Within RPBE, the (001) surface of Y2Rh2Ga (space group Immm) is found to have a DFT (RPBE) adsorption energy for C* of 2.47 eV. The (221) surface of Mn5Co3 (space group Cmmm) (slab: large) was studied in RPBE, where its DFT (RPBE) adsorption energy for C* equals 1.46 eV, its DFT (RPBE) adsorption energy for O* equals -1.16 eV and its difference in energy of adsorption (C minus O) at the GGA-RPBE level equals 2.62 eV.